Calculated properties

The (101) facet of tetragonal SrFe2P2 (space group I4/mmm) (terminated by half a plane of Sr, with Fe beneath) was studied in r2SCAN, where its surface energy γ equals 1.2 J m-2.
The (001) facet of orthorhombic Fe11Si (space group Cmmm) (Fe2Si-terminated, with 3 Fe beneath) was studied in r2SCAN, where its workfunction equals 3.8 eV.
Within r2SCAN+rVV10, orthorhombic ScGeTe4 (space group Cmc21) is found to have a V/N of 30 A^3/atom.
Within r2SCAN, the (001) facet of orthorhombic LaAgIn2 (space group Cmcm) (terminated by half a plane of In, with LaAg beneath) is found to have a workfunction of 3.7 eV.
A Bi-on-K antisite defect in α-NaFeO2-type potassium bismuth disulfide was studied in HSE06 (remark: further charges may be stable), where its (2+/+) double donor level above the valence band equals 2.12 eV, its (2+/+) double donor level below the conduction band equals 0.02 eV, its (+/0) donor level above the valence band equals 2.14 eV and its (+/0) donor level below the conduction band equals 0.00 eV.
Within r2SCAN, Ge incorporated on the La sublattice paired with Hf incorporated on the La sublattice in A-type lanthanum sesquioxide (remark: the host may rearrange around Ge_La–Hf_La(-2)) is found to have a metastable (-/2-) double acceptor level above the valence band of 3.49 eV.
O on N's site in antiperovskite Ca3BiN (space group Pm-3m) was studied in DD-RSH-CAM, where its (+/0) donor level above the valence band equals 1.08 eV and its (+/0) donor level below the conduction band equals 0.00 eV.
Within r2SCAN, the (100) facet of tetragonal Ru2Sn3 (space group P-4c2) (terminated by half a plane of Sn, with Sn and 2 Ru beneath) is found to have a mean surface energy γ of 1.82 J m-2 and a mean direction-averaged surface stress (tensile positive) of 1.9 N/m.
Within r2SCAN, a dilute Ba solute on Ru's site in RuO2 (space group P42/mnm) (remark: with a chemical potential of -1.38 eV for the replaced atom) is found to have a solution enthalpy referenced to the pure solute element of -1.82 eV.
Within r2SCAN, a randomly mixed alloy of IrxRh1−xO2 (x = 0.5) (space group P42/mnm) is found to have a ΔE_mix of -17.9 meV atom⁻¹, a mixing enthalpy interaction parameter of -0.215 eV per shared site, a spin magnetisation per atom of 0.03 μB per atom, a ρ_calc of 9.47 g/cc and a volume expansion relative to Vegard's rule of -0.1 %.
Within r2SCAN, the (100) facet of tetragonal Al2IrO6 (space group P42/mnm) (terminated by O (out of 3 O), with 2 O (out of 3 O) and Al2Ir beneath) is found to have a direction-averaged surface stress (tensile positive) of -0.3 N/m.
Within r2SCAN with HSE06 band edges, Li on Zn's site in AgZn2AlSe4 (space group I-42m) (in the growth that favours it most) (remark: further charges may be stable) is found to have a formation energy for EF in the middle of the band gap of 0.03 eV.